DFT results

crystal, space group, system, method, average volume per atom [Å³/atom]
CsRb₂Ag₃As₂, #166, "(0001) biaxial strain, ε = -1.5%", PET-MAD-S 1.6 (machine-learned potential), 30.3